Computed values

Calculations on the cleavage of one H atom from adsorbed CH3C(O)CHCCH to form CH2C(O)CHCCH* and H* on the Sc/Si termination of ScSi(010) (axes chosen so that c < a < b) with rev-vdW-DF2 yield a C-H distance in the transition state (breaking bond) of 1.63 Å, a magnitude of the transition state's imaginary frequency (rigid slab) of 1025 cm-1, a net Bader charge on the adsorbate in the transition state of -3.13 e and a zero-point correction to the forward barrier of -0.16 eV. Calculations on the recoil ejection of HfS from the surface of reconstructed, initially unterminated m-HfO2(001) with S substituting for O (8.5 per nm²) (Hf at z_top − 1.38 Å (z_top = highest atom), HfS kicked as one unit along the outward normal with its shared ligands, bonded to the surface via 2 Hf-O, 3 Hf-S and 1 S-Hf, A = 1.06 nm², T = 0 K, 15.58 eV recoil, single trajectory, fragment = kicked atoms + ligands that went with them − any that came off) with r²SCAN molecular dynamics yield a force pulling the departing fragment back (at 127.84 fs) of 2.18 eV/Å, a force pulling the departing fragment back (at 154.84 fs) of 3.87 eV/Å, a force pulling the departing fragment back (at 196.84 fs) of -2.00 eV/Å, a force pulling the departing fragment back (at 238.84 fs) of 2.75 eV/Å and a force pulling the departing fragment back (at 289.84 fs) of 0.56 eV/Å. Calculations on the complex formed by a substitutional Fe impurity at the Ga site and a substitutional Be impurity at the Ga site in GaN (lowest-energy configuration for each charge state) with r2SCAN meta-GGA (remark: not checked against measurements) yield a lowest principal value of the elastic dipole (positive if it expands the crystal) (charge +1, Fermi level at the valence band top) of -10.9 eV, a middle principal value of the elastic dipole (positive if it expands the crystal) (charge +1, Fermi level at the valence band top) of -7.0 eV and a highest principal value of the elastic dipole (positive if it expands the crystal) (charge +1, Fermi level at the valence band top) of -4.7 eV. Calculations on one Cu adatom on free-standing monolayer 1T-PtSe2 with one Pt vacancy with HSE06+rVV10 on r²SCAN+rVV10 geometries (remark: not checked against measurements; may not be converged; a trap on the path costs more to leave; from below, a trap on the path costs more to leave; leaving the opening costs more) yield a barrier to pass through the sheet from where it lands (from below) of 1.13 eV.